DFT results

## C$_7$H$_3$F$_2$N (space group P2$_1$/m, no. 11), pressurized to 1 GPa
rVV10 results
computed band gap: 3.07 eV

## Hf$_2$LiNi$_3$Al$_2$ (space group P3m1, no. 156)
optPBE-vdW results
computed band gap: 0.00 eV

## nitronium nitrate (N$_2$O$_5$), pressurized to 1 GPa
GW (G0W0 from HSE06) results
computed band gap: 6.06 eV

## MnCoB2 (space group Pmc21), at 4 GPa
HSE06 hybrid DFT results
remark: doubtful: the cell isn't fully relaxed
computed band gap: 0.00 eV